Calculated properties

Task: estimate the HSE06 on r2SCAN geometries result for an O atom (bonded to 1 In and 2 Zn at 1.90 to 2.11 Å) in amorphous 1:3:6 indium-gallium-zinc oxide (melt-quench model no. 8, without defects) (remark: such values missed their lab check; a learned potential made the glass).
Answer: ¹⁷O quadrupole coupling C_Q (eQV_zz/h) 5.38 MHz